First-principles data

r²SCAN+rVV10 run on R32 Ni3Se2(10-11) on F-43m GaSb(110) (remark: this method failed a lab check: work of separation) finished: separation work = 0.83 J m⁻²